DFT results

1. BaCoZnAl [R3m], (11-20) plane strained biaxially by +4.5%, remaining dimensions unchanged: r2SCAN meta-GGA mean density of states in a window of roughly ±0.2 eV centred on EF 0.795 states/eV per atom, mean Fermi speed 3.217 10⁵ m/s, average in-plane stress (tensile positive) 4.831 GPa
2. La2Ni3MnGa4 [P-4m2]: DFT (PBEsol) single-crystal elastic constant C13 91.10 GPa, single-crystal elastic constant C33 124.8 GPa, single-crystal elastic constant C44 38.45 GPa, maximum local spin moment 2.690 μB, Poisson's ratio (Hill) 0.375, polycrystalline longitudinal sound velocity 4.244 km/s